Calculated properties

formula	space group	functional	result
Ti2RhPt	#123	r²SCAN	enthalpy of formation -0.89 eV per atom
CaPd9In2	#123	r²SCAN	ε′(633 nm) -3.6; imaginary relative permittivity (2nk) at 633 nm 22